transition-state theory on rev-vdW-DF2//r²SCAN+rVV10 gives the reaction H2O → OH* + H* (dissociative adsorption) on bare InP(110) surface (slab model with a 1.47 nm² lateral cell) (remark: r2SCAN+rVV10 missed its lab check on barriers) a log10 k_ads→TS (k in s⁻¹) at 300 °C of 2.3 and a log10 k_ads→TS (k in s⁻¹) at 400 °C of 3.8.